DFT results

Formula	Space group	Case	Theory	Remark	Result
Si4CGe3	Amm2	pressure: 3 GPa	DFT-r2SCAN	-	atomic volume 18 Å³/atom
TaNb2P5	Cmc21	-	PET-OMat-S (machine-learned potential)	without LO-TO splitting	ω_max(Γ) 451 cm⁻¹
Pt4Sb	I4/m	-	DFT-PBEsol	doubtful: the cell is unstable against strain in DFT	C11 248.0 GPa; C12 233.1 GPa; C13 187.0 GPa; C33 248.2 GPa; C44 12.82 GPa
CaLaZnTaO6	Cm	-	DFT-r2SCAN	without LO-TO splitting	ω_max(Γ) 789 cm⁻¹
BiSbTe3	P2/m	-	HSE06+D3(BJ)	-	calculated band gap 0.4 eV
Cs2SrPb2Se4	C2/m	-	DFT-PBEsol	doubtful	mean high-frequency relative permittivity 6.274; direction-averaged n(0) 2.505
Ti2C	P-3m1	-	SevenNet-l3i5 (machine-learned potential)	-	lowest q = 0 optical phonon frequency ν_opt (minus sign if imaginary) 224.5 cm⁻¹
Li7O2I3	I4/mmm	-	DFT-r2SCAN	doubtful	optical birefringence (extraordinary minus ordinary) -0.025